{"formula": "cubic perovskite barium metasilicate", "sg": "Pm-3m", "xc": "GAM", "remark": "doubtful", "orientationally averaged electronic relative permittivity ε_r,∞": 5.062, "static refractive index n(0) averaged over directions": 2.250, "measured": "BaSiO3 (P212121): refractive index = 1.67"}
{"formula": "cubic perovskite TiSnO3", "case": "initialized in Pm-3m symmetry", "xc": "DFT-PBEsol", "remark": "doubtful", "orientationally averaged electronic relative permittivity ε_r,∞": 9.558, "static refractive index n(0) averaged over directions": 3.092}
{"formula": "RhBaO6Br", "sg": "P312", "xc": "DFT-PBEsol", "remark": "doubtful", "orientationally averaged electronic relative permittivity ε_r,∞": 12.47, "static refractive index n(0) averaged over directions": 3.532}
{"formula": "ordered HgIn0.5Al0.5Cl2", "sg": "Cm", "xc": "DFT-PBEsol", "remark": "doubtful", "orientationally averaged electronic relative permittivity ε_r,∞": 6.468, "static refractive index n(0) averaged over directions": 2.543}
{"formula": "SnPb2CdS4", "sg": "C2/m", "xc": "DFT-PBEsol", "remark": "doubtful", "orientationally averaged electronic relative permittivity ε_r,∞": 18.28, "static refractive index n(0) averaged over directions": 4.275}
{"formula": "ordered Ba0.5Sr0.5Ca2PBi", "sg": "I4mm", "xc": "AK13", "orientationally averaged electronic relative permittivity ε_r,∞": 6.575, "static refractive index n(0) averaged over directions": 2.564}
{"formula": "Cs4KCuO2Se", "sg": "P4/mmm", "xc": "DFT-PBEsol", "remark": "doubtful", "orientationally averaged electronic relative permittivity ε_r,∞": 3.661, "static refractive index n(0) averaged over directions": 1.913}
{"formula": "ordered In0.5Al0.5P0.5As0.5", "sg": "Pmm2", "case": "+1.5% strain applied along the [001] axis", "xc": "DFT-PBEsol", "remark": "doubtful", "orientationally averaged electronic relative permittivity ε_r,∞": 10.75, "static refractive index n(0) averaged over directions": 3.278}
{"formula": "AuCa2P", "sg": "R3m", "xc": "N12", "remark": "doubtful", "orientationally averaged electronic relative permittivity ε_r,∞": 11.38, "static refractive index n(0) averaged over directions": 3.373}
{"formula": "C16H22Br6F2N2Pb", "sg": "P-1", "xc": "DFT (LDA)", "remark": "doubtful", "orientationally averaged electronic relative permittivity ε_r,∞": 4.064, "static refractive index n(0) averaged over directions": 2.016}
{"formula": "Cd3SbCl3", "sg": "Pm", "xc": "DFT-PBEsol", "remark": "doubtful", "orientationally averaged electronic relative permittivity ε_r,∞": 6.317, "static refractive index n(0) averaged over directions": 2.513}
{"formula": "Al6N5Sb", "sg": "R3", "xc": "DFT-PBEsol", "remark": "doubtful", "orientationally averaged electronic relative permittivity ε_r,∞": 7.107, "static refractive index n(0) averaged over directions": 2.666}
{"formula": "ZnSiO3", "sg": "Ibam", "case": "+2% uniaxial strain along [001]", "xc": "DFT-PBEsol", "orientationally averaged electronic relative permittivity ε_r,∞": 2.750, "static refractive index n(0) averaged over directions": 1.658, "min. optical phonon freq. at Γ (imag. as negative) [cm^-1]": 11.44, "measured": "unstrained ZnSiO3 (amorphous): refractive index = 1.65 (at 589 nm)"}
{"formula": "ZrRb2ClBr5", "sg": "I4mm", "xc": "DFT-PBEsol", "orientationally averaged electronic relative permittivity ε_r,∞": 3.562, "absorption edge at α = 10 μm⁻¹ [eV]": 2.988, "optical reflectance for 589 nm light [%]": 14.52, "optical constant n at 589 nm": 2.231, "extinction coefficient at 589 nm": 0.000, "optical constant n at 193 nm": 1.956}
{"formula": "ordered Rb0.5Na0.5BaP", "sg": "P-4m2", "xc": "DFT-PBEsol", "remark": "doubtful", "orientationally averaged electronic relative permittivity ε_r,∞": 6.672, "static refractive index n(0) averaged over directions": 2.583}
{"formula": "Zn3Pb2S2Se3", "sg": "Imm2", "xc": "DFT-r2SCAN", "remark": "doubtful", "orientationally averaged electronic relative permittivity ε_r,∞": 7.434, "static refractive index n(0) averaged over directions": 2.727}
{"formula": "MgCaRb2As2", "sg": "P-4m2", "xc": "DFT-PBEsol", "remark": "doubtful", "orientationally averaged electronic relative permittivity ε_r,∞": 6.610, "static refractive index n(0) averaged over directions": 2.571}
{"formula": "Cd2Zn2SSe3", "sg": "P3m1", "xc": "DFT-PBEsol", "remark": "doubtful", "orientationally averaged electronic relative permittivity ε_r,∞": 7.331, "static refractive index n(0) averaged over directions": 2.708}
{"formula": "Ag2MgSiS2Se2", "sg": "C2", "xc": "DFT-PBEsol", "remark": "doubtful", "orientationally averaged electronic relative permittivity ε_r,∞": 6.815, "static refractive index n(0) averaged over directions": 2.611}
{"formula": "Mn4Si7", "sg": "P-4c2", "case": "-0.8% uniaxial strain along [001]", "xc": "DFT-r2SCAN", "remark": "doubtful", "orientationally averaged electronic relative permittivity ε_r,∞": 24.81, "static refractive index n(0) averaged over directions": 4.981}
{"formula": "ordered LiMg0.5Cd0.5Sb", "sg": "P-4m2", "xc": "DFT-PBEsol", "remark": "doubtful", "orientationally averaged electronic relative permittivity ε_r,∞": 11.87, "static refractive index n(0) averaged over directions": 3.446}
{"formula": "KHgS", "sg": "C2/m", "xc": "DFT-PBEsol", "remark": "doubtful", "orientationally averaged electronic relative permittivity ε_r,∞": 6.525, "static refractive index n(0) averaged over directions": 2.554}
{"formula": "URbO3Cl", "sg": "P2_1/m", "case": "+2% strain applied along the [100] axis", "xc": "SG4", "orientationally averaged electronic relative permittivity ε_r,∞": 3.509, "static refractive index n(0) averaged over directions": 1.873}
{"formula": "ScNa2SbSe4", "sg": "P2/m", "xc": "DFT-PBEsol", "remark": "doubtful", "orientationally averaged electronic relative permittivity ε_r,∞": 9.582, "static refractive index n(0) averaged over directions": 3.095}